Within HSE06 hybrid DFT, the Si0.75Ge0.25-on-Si(001) heterojunction (remark: the alloy is an ordered stand-in) is found to have a valence band lineup (Si0.75Ge0.25 measured from Si) of 0.20 eV and a conduction band lineup (Si0.75Ge0.25 measured from Si) of -0.05 eV.
Within r2SCAN meta-GGA, the Ge/Si(110) heterojunction is found to have a valence band lineup (Ge measured from Si) of 0.85 eV and a conduction band lineup (Ge measured from Si) of 0.03 eV.